BEEF-vdW on rescaled rev-vdW-DF2 geometries predicts that C substituting for one Ru atom at a depth of 0.7 Å in Ru(10-10) (C displaced from the lattice site after relaxation) (remark: the same calculation in rev-vdW-DF2 missed its lab check on pure metals) has a ΔE_sub for C replacing Ru, with μ(C) = E(CH4, gas) − 2 E(H2, gas) and μ(Ru) = E(solid Ru) per atom of 2.91 eV and a seg. energy (ref. like site at depth 4.6 Å, negative favors this site) of -1.65 eV.

B2GP-PLYP-D3(BJ)//ωB97X-D3(BJ) gives the gas-phase dissociative electron attachment e⁻ + PH2(SMe) → PH(SMe) + H⁻ (remark: not checked against measurements) a 0 K thermochemical threshold energy of 2.53 eV.

rev-vdW-DF2//r²SCAN+rVV10 gives the removal of one surface atom as SiH4(g) on initially bare NiSi(010), in the setting Pnma, whose b is the shortest axis, after adsorbing 28.3 H per nm² (1.13 nm² cell) (remark: not checked against measurements; a rebuilt layer, which a real surface needn't reach; an upper bound; the starting surface has a lower form) a minimum removal energy over the sites sampled, any ligands coming from the surface of 0.98 eV.

ωB97M-V/SMD//B3LYP-D4 with 12 explicit outer waters gives [Hg(H2O)6]²⁺ + C2H3N3 ⇌ [Hg(C2H3N3)(H2O)5]²⁺ + H2O in water (ligand, in any protonation state: 1,2,4-triazole) (remark: this method missed its lab check; the method's mean absolute error on like measurements is 1.8 log units) a log K for binding at 25 °C of 4.5 and a ΔG° of reaction at 25 °C of -25.8 kJ/mol.

r²SCAN with HSE06 band edges + a polaron self-interaction correction gives Zn on Zr's site in HfZrO4 in Cmmm (remark: the host's gap may be too narrow; the carriers probably lie mostly on the host's atoms) an E(−1/+2) - E_VBM of 0.77 eV, an E_CBM - E(−1/+2) of 4.53 eV, an E(−2/−1) - E_VBM of 0.89 eV and an E_CBM - E(−2/−1) of 4.41 eV.

HSE06 on r²SCAN geometries predicts that an O atom (bonded to 3 In; to 4 In without the defect; 2.33 Å from the defect) at an O vacancy (charge 0; the missing O was bonded to 2 In and 1 Zn; nearest metals In at 1.8 Å, Zn at 2.1 Å, In at 2.5 Å, Ga at 3.1 Å and Ga at 3.6 Å) in low-density amorphous InGaZnO4 (5.24 g/cm³) (remark: such values missed their lab check; a learned potential made the glass) has a ¹⁷O NMR quadrupolar coupling parameter C_Q of 4.99 MHz.

RPBE//rev-vdW-DF2 gives CH2CHCHCH2 adsorbed on the N/Ti termination of TiN(100) (remark: the same calculation in rev-vdW-DF2 missed its lab check) an adsorption energy E_ads (negative = bound) of -0.06 eV and a reaction energy of formation from gaseous CH4 and gaseous H2 of 5.01 eV.

RPBE gives C at the Ir Σ3 (111)[1-10] symmetric tilt GB (fcc) (solute coverage of one atom per 0.77 nm²) (remark: only its sign in r2SCAN was checked against measurements) a Δ(2γ_int) per solute atom in the Rice-Wang model, solute in the as-cleaved position (negative = embrittling) of -0.60 eV.

r2SCAN gives an O atom (bonded to 1 In and 3 Zn at 1.95 to 2.12 Å) in amorphous In-Ga-Zn-O (In:Ga:Zn = 1:1:4) (defect-free quenched configuration #4) (remark: such values missed their lab check; a learned potential made the glass) a ¹⁷O NMR quadrupolar coupling parameter C_Q of 1.26 MHz and an asymmetry η_Q of the quadrupole coupling tensor of 0.23.

r2SCAN gives F_C at the Si-core 30° Shockley partial in the basal plane of carborundum in P6_3mc, No. 186 (4H polytype, Burgers vector 1/3⟨1-100⟩, line along ⟨11-20⟩, glide plane (0001), core structure: glide set, with its core atoms paired along the line, one defect per 12.3 Å of line) a d_NN(F), bulk, q = +1 of 1.79 Å and a Löwdin atomic charge on F in the bulk (q = +1) of -0.42 e.

r²SCAN on HSE06 geometries gives interstitial copper neighboring a nitrogen atom occupying an oxygen lattice site (Cu_i–N_O) in α-quartz silicon(IV) oxide (charge +1, spin 1/2, about C1 symmetry, nucleus: Cu with 1 N at 1.82 Å and 3 O at 1.93 to 2.31 Å, part of the defect and with the most spin) a spin-up minus spin-down electron count in the atom's Voronoi cell of 0.565 electrons.

r²SCAN+rVV10//rev-vdW-DF2 gives CNH* → NH* + C* on Rh(111) (remark: the same calculation in rev-vdW-DF2 missed its lab check; the slab's lower magnetic state isn't used) an E_TS − E_IS, with the adsorbed reactant as initial state of 1.35 eV.

LAK on r²SCAN geometries gives a Zn atom (bonded to 5 O; 3.56 Å from the defect) at an O vacancy (charge 0; the missing O was bonded to 1 In, 2 Ga and 1 Zn; nearest metals Ga at 1.6 Å, In at 1.7 Å, Ga at 2.1 Å, Zn at 2.5 Å and Zn at 3.6 Å) in amorphous In-Ga-Zn-O (In:Ga:Zn = 1:2:1) (remark: such values missed their lab check; a learned potential made the glass) a C_Q(⁶⁷Zn) of -28.2 MHz.

detailed balance with unit sticking on RPBE//rev-vdW-DF2 predicts that Mo(CH2CHCHCH2)3 adsorbed on Mo(110) (remark: the same calculation in rev-vdW-DF2 missed its lab check on binding energies; some starts fell apart, so it may be short-lived) has a log10 k_des(200 °C) in s⁻¹ of -16.6, a log10 k_des(300 °C) in s⁻¹ of -10.4 and a log10 k_des(400 °C) in s⁻¹ of -6.1.

ωB97M-V//ωB97X-D3(BJ) gives gaseous nacnac (name: the neutral radical of the N,N'-dimethyl-2,4-pentanediiminato ligand) (remark: not checked against measurements) a vertical ionisation energy (VIE) of 7.70 eV, an adiabatic IP (cation undergoes rearrangement) of 4.39 eV, an electron affinity (vertical) of 1.29 eV and a vertical photodetachment energy of the anion of 1.88 eV.

ωB97M-V/C-PCM//B3LYP-D4 gives the aqueous cleavage of the Si-O bond of Si(OH)3-OSiH3 (a cluster model of SiO2) by water (helped by NH4⁺) (3 further explicit waters, etchant at 1 mol/L, associative path) (remark: this method missed its lab check; in ωB97M-V/SMD it lies below a neighboring minimum, so is no barrier from that side) a relative Gibbs energy of TS1 (Si-O bond forming and H transfer, 25 °C, separated reactants taken as zero) of 90.6 kJ/mol, a TS2 free energy referenced to the free reactants (H-transfer step, T = 25 °C) of 91.3 kJ/mol and a ΔG(TS3, Si–O cleavage) vs. separated reactants at 25 °C of 80.5 kJ/mol.

LDA gives Sr-doped m-HfO2 (P21/c), 6.25 cat% Sr, with 3.12% compensating O vacancies (polar-phase (001) in-plane lattice, ε_∥ = 0%, this phase in its lowest-energy epitaxial orientation, single quasirandom Hf30Sr2O62 supercell) (remark: not checked against measurements) a shortest edge length of the pseudo-cubic unit cell of 4.981 Å, an intermediate pseudo-cubic cell parameter of 5.206 Å and a length of the longest pseudocubic cell edge of 5.242 Å.

r2SCAN predicts that a suspended (001)-oriented film, 1.17 nm in thickness, of tantalum monoarsenide in I4_1md, No. 109 (Ta-terminated upper face, dissimilar lower face, 8 atomic layers, 300 K, current flow along the in-plane <100> axis of lower conductance) (remark: not checked against measurements; a lower magnetic state may have been missed; magnetic here, unlike the bulk, perhaps spuriously) has a ballistic electrical conductance per unit width with a rigid -0.2 eV shift of the Fermi level of 4.98 G₀/nm, a ballistic electrical conductance per unit width with a rigid -0.1 eV shift of the Fermi level of 4.37 G₀/nm, a ballistic electrical conductance per unit width with a rigid +0.1 eV shift of the Fermi level of 3.22 G₀/nm and a ballistic electrical conductance per unit width with a rigid +0.2 eV shift of the Fermi level of 3.37 G₀/nm.

r²SCAN ΔSCF on r²SCAN+rVV10 geometries gives an O atom (in CO; bonded to C, and to W of the surface) of reacted tricarbonyl(1,3-cyclohexadiene)ruthenium (split into C8H8O2Ru (on W) and CO (on W)) on adsorbate-free W(110) (0.88 nm⁻² coverage) (remark: not checked against measurements; other products may be lower) a core-level O 1s binding-energy shift (relative to O bonded to C in gaseous Ru(chd)(CO)3, after adding the adsorbate-free surface's work function) of -3.24 eV, an initial-state part of the O 1s shift (relative to O bonded to C in gaseous Ru(chd)(CO)3, after adding the adsorbate-free surface's work function) of -0.10 eV and a final-state (screening) part of the O 1s shift (relative to O bonded to C in gaseous Ru(chd)(CO)3, after adding the adsorbate-free surface's work function) of -3.14 eV.

r2SCAN predicts that polar orthorhombic Hf0.5Zr0.5O2 (space group Pca2_1) with 12.5% of the cations replaced by Al and 6.25% of the anions replaced by F (unstressed, disorder represented by a single Hf14Zr14Al4O60F4 quasirandom cell) (remark: not checked against measurements; a more distorted form of the stress-free polar phase is lower; uncertain, as one strain is very soft) has a Hill average of the bulk modulus, K_H of 169 GPa and an arithmetic mean of the Voigt and Reuss shear moduli of 80 GPa.

r2SCAN predicts that polar orthorhombic (Pca21) ZrO2 with Zn on 3.12% of the cation sites and W on 3.12% of the cation sites (zero stress, single Zr30ZnWO64 SQS, single domain, axis 1 ∥ long axis, axis 3 ∥ P (fluorite reference)) (remark: not checked against measurements) has a piezoelectric charge constant d33 of -2.1 pm/V, a piezoelectric charge constant d31 of -7.8 pm/V, a piezoelectric charge constant d32 of -3.1 pm/V, a piezoelectric charge constant d15 of -5.4 pm/V, a piezoelectric charge constant d24 of 8.4 pm/V and an effective thin-film piezoelectric constant d33,f, clamped in plane, along c of -4.87 pm/V.

r2SCAN predicts that interstitial silicon (Si_i) in indium monophosphide (lowest-energy structure on the migration pathway) (remark: a rival form or path lies close; this method missed its lab check) has a triply degenerate eigenvalue of the elastic dipole tensor (q = +2, E_F = E_v, > 0 for dilatation of the crystal) of 9.3 eV.

rev-vdW-DF2//r²SCAN+rVV10 gives atomic Cl adsorbed on hydroxylated MgO(111), with 13.1 bridging OH per nm² (adsorbate density 1.09 nm^-2) (remark: not checked against measurements; the gap nearly closes, so it's sensitive to the cell and method) an adsorption energy (negative if bound) of -1.63 eV and an E_ads (vs. ½ Cl2) of -0.21 eV.

HSE06 gives free-standing 2H-MoS2 monolayer with Re at the S site (remark: a hybrid suits the metal reservoir poorly; a lower bound, as the guest's own compounds aren't counted; not checked against measurements) a neutral-state formation energy at Mo-rich chemical potentials, with hexagonal close-packed rhenium as the Re source of 4.38 eV and a neutral-state formation energy at S-rich chemical potentials, with hexagonal close-packed rhenium as the Re source of 5.84 eV.